r2SCAN run on Zn2Pd3Mg3 (Immm, no. 71), (010) surface plane finished: work function Φ = 3.98 eV